crystal	symmetry	theory	result
Ba₄In₃Sn intermetallic	Pmm2, no. 25	DFT-r2SCAN	5s orbital population per Sn atom (occupied states) 1.6; occupied Sn 5s band center relative to the Fermi level -6.75 eV; 5p orbital population per Sn atom (occupied states) 3.7; occupied Sn 5p band center relative to the Fermi level -1.36 eV
B33 HfNi	Cmcm	DFT-r2SCAN	5d orbital population per Hf atom (occupied states) 3.1; occupied Hf 5d band center relative to the Fermi level -2.46 eV; 3d orbital population per Ni atom (occupied states) 8.8; occupied Ni 3d band center relative to the Fermi level -2.49 eV
KMgRhCl₆ (potassium magnesium rhodium chloride)	P312, no. 149	r2SCAN+rVV10	3p orbital population per K atom (occupied states) 6.0; centroid of the occupied K 3p PDOS (E_VBM = 0) -12.12 eV; 4d orbital population per Rh atom (occupied states) 7.6; centroid of the occupied Rh 4d PDOS (E_VBM = 0) -1.95 eV; 3p orbital population per Cl atom (occupied states) 5.5; centroid of the occupied Cl 3p PDOS (E_VBM = 0) -2.52 eV
RhPdIn₂ intermetallic	P4/mmm, no. 123	DFT-r2SCAN	4d orbital population per Rh atom (occupied states) 8.5; occupied Rh 4d band center relative to the Fermi level -2.50 eV; 4d orbital population per Pd atom (occupied states) 9.4; occupied Pd 4d band center relative to the Fermi level -3.44 eV; 5s orbital population per In atom (occupied states) 1.0; occupied In 5s band center relative to the Fermi level -6.98 eV
Li₃SbSe₃	R3c, no. 161	DFT-r2SCAN	5s orbital population per Sb atom (occupied states) 1.8; centroid of the occupied Sb 5s PDOS (E_VBM = 0) -8.12 eV; 5p orbital population per Sb atom (occupied states) 2.6; 4p orbital population per Se atom (occupied states) 4.9; centroid of the occupied Se 4p PDOS (E_VBM = 0) -1.66 eV
SrAgZn₂In intermetallic	Imm2, no. 44	DFT-r2SCAN	4d orbital population per Ag atom (occupied states) 9.8; occupied Ag 4d band center relative to the Fermi level -5.13 eV; 3d orbital population per Zn atom (occupied states) 10; occupied Zn 3d band center relative to the Fermi level -7.38 eV; 5s orbital population per In atom (occupied states) 1.6; occupied In 5s band center relative to the Fermi level -5.50 eV
ordered TaTe₁.₅S₀.₅	P-1, no. 2	r2SCAN+rVV10	3p orbital population per S atom (occupied states) 4.4; occupied S 3p band center relative to the Fermi level -4.26 eV
La3MgIn	Cmcm	DFT-r2SCAN	5d orbital population per La atom (occupied states) 2.4; occupied La 5d band center relative to the Fermi level -1.19 eV; 4f orbital population per La atom (occupied states) 0.1; occupied La 4f band center relative to the Fermi level -0.74 eV; 5s orbital population per In atom (occupied states) 1.2; occupied In 5s band center relative to the Fermi level -5.34 eV
Pd₄AuAs (palladium gold arsenide)	C2/m, no. 12	DFT-r2SCAN	4p orbital population per As atom (occupied states) 3.3; occupied As 4p band center relative to the Fermi level -5.15 eV
Pr₃SbO₇	Cmcm, no. 63	DFT-r2SCAN	2p orbital population per O atom (occupied states) 4.9; centroid of the occupied O 2p PDOS (E_VBM = 0) -1.84 eV
Ca₃Ta₂O₈ (calcium tantalum oxide)	C2/c, no. 15	DFT-r2SCAN	5d orbital population per Ta atom (occupied states) 2.3; centroid of the occupied Ta 5d PDOS (E_VBM = 0) -3.38 eV; 2p orbital population per O atom (occupied states) 5.1; centroid of the occupied O 2p PDOS (E_VBM = 0) -1.94 eV
CaZn₅Al₇ intermetallic	Imm2, no. 44	DFT-r2SCAN	3d orbital population per Zn atom (occupied states) 9.9; occupied Zn 3d band center relative to the Fermi level -8.24 eV; 3p orbital population per Al atom (occupied states) 2.6; occupied Al 3p band center relative to the Fermi level -4.27 eV
C₁₅H₁₁FN₂O₃S	P-1, no. 2	r2SCAN+rVV10	2p orbital population per N atom (occupied states) 3.9; centroid of the occupied N 2p PDOS (E_VBM = 0) -4.54 eV; 3p orbital population per S atom (occupied states) 1.4; centroid of the occupied S 3p PDOS (E_VBM = 0) -7.91 eV; 2p orbital population per F atom (occupied states) 5.2; centroid of the occupied F 2p PDOS (E_VBM = 0) -6.42 eV
Ru₂InSn intermetallic	P4/mmm, no. 123	DFT-r2SCAN	5s orbital population per Sn atom (occupied states) 1.1; occupied Sn 5s band center relative to the Fermi level -8.61 eV; 5p orbital population per Sn atom (occupied states) 2.4; occupied Sn 5p band center relative to the Fermi level -4.24 eV
C₆H₁₈Cl₄P₂W	P2₁/c, no. 14	r2SCAN+rVV10	3p orbital population per Cl atom (occupied states) 5.4; centroid of the occupied Cl 3p PDOS (E_VBM = 0) -3.28 eV
YAuGa intermetallic	C2/m, no. 12	DFT-r2SCAN	4d orbital population per Y atom (occupied states) 2.0; occupied Y 4d band center relative to the Fermi level -2.56 eV; 5d orbital population per Au atom (occupied states) 9.5; occupied Au 5d band center relative to the Fermi level -5.11 eV; 4s orbital population per Ga atom (occupied states) 1.2; occupied Ga 4s band center relative to the Fermi level -6.71 eV